* amorphous form of InGaZnO4, O atom (bonded to 2 In and 2 Ga; to 3 In and 2 Ga without the defect; 3.89 Å from the defect) at an O vacancy (charge +2; the missing O was bonded to 2 In, 1 Ga and 1 Zn; nearest metals In at 2.3 Å, Zn at 2.4 Å, In at 2.5 Å, Ga at 2.8 Å and Zn at 3.3 Å): r2SCAN (remark: not checked against measurements; a learned potential made the glass; without the cell's charged background, about 0.2 eV higher per unit of positive charge; with the core hole its sign may differ) initial-state O 1s binding energy relative to the average for oxygen in the defect-free film 0.17 eV, initial-state O 1s core-level binding energy shift relative to the same atom in the defect-free structure -0.28 eV